Compound, Symmetry, System, Theory, Closest N-B contact [Å], N offset from the nearest ideal B position [Å], N hop length [Å]
hafnium diboride, P6/mmm, "interstitial N diffusion, highest TS for 2D diffusion in the (001) plane, N coordination: 1 B", DFT (r2SCAN), 1.42, 1.17, 1.56